{"formula": "In3Ga4AsSb6", "sg": "P1", "case": "neutral Sb vacancy (site 2 of 6), 28-atom cell, from the pure elements", "xc": "PET-OMAD-S (machine-learned potential)", "E_f [eV]": 2.02}
{"formula": "BaSrBiF2", "sg": "#107", "case": "neutral Ba vacancy, 25-atom cell, from the pure elements", "xc": "BEEF-vdW", "remark": "doubtful: it includes the strain energy of another functional's geometry", "E_f [eV]": 3.52}
{"formula": "CaNi2Zn3", "sg": "#191", "xc": "HSE12s", "density of electronic states g(E) within roughly 0.4 eV on either side of the Fermi level [states/eV per atom]": 0.400}
{"formula": "Nb2WCN2", "sg": "#187", "xc": "optB88-vdW", "density of electronic states g(E) within roughly 0.4 eV on either side of the Fermi level [states/eV per atom]": 0.257}
{"formula": "MgHfBi", "case": "slab model of the (100) surface, about 11 Å thick ({110} on the underlying tetragonal axes)", "xc": "HSE", "density of electronic states g(E) within roughly 0.2 eV on either side of the Fermi level [states/eV per atom]": 0.336}
{"formula": "NaCuMnSe2", "sg": "#8", "case": "neutral antisite Se on the Cu sublattice, 30-atom cell, from the pure elements", "xc": "MACE-MPA-0 (machine-learned potential)", "E_f [eV]": 0.95}
{"formula": "ordered GaTe0.25Se0.25S0.5", "sg": "#6", "case": "nanosheet, 2 layers", "xc": "GW (G0W0@r2SCAN)", "computed lowest direct band-gap energy E_dir [eV]": 2.574}
{"formula": "Au3Sb2", "case": "slab model of the (0001) surface, about 8 Å thick, with Cu for the outermost Au", "xc": "HSE", "workfunction [eV]": 3.87}
{"formula": "kesterite Cu2ZnSnS4", "case": "Au incorporated on the Cu sublattice (site 2 of 2), 1 in 8", "xc": "PBE0-1/3", "computed E_LUMO − E_HOMO [eV]": 2.518}
{"formula": "BaAgZn2", "sg": "#166", "case": "(11-20)-oriented surface, 9.0 Å film", "xc": "r²SCAN", "density of electronic states g(E) within roughly 0.2 eV on either side of the Fermi level [states/eV per atom]": 0.613}
{"formula": "Pt5Pd", "sg": "#123", "case": "neutral Pt vacancy (site 3 of 3), 24-atom cell", "xc": "HSE", "density of electronic states g(E) within roughly 0.4 eV on either side of the Fermi level [states/eV per atom]": 1.121}
{"formula": "LiMoS2", "sg": "#2", "case": "neutral antisite Mo on the Li sublattice (site 1 of 2), 32-atom cell, from the pure elements", "xc": "r2SCAN+rVV10", "E_f [eV]": 3.33}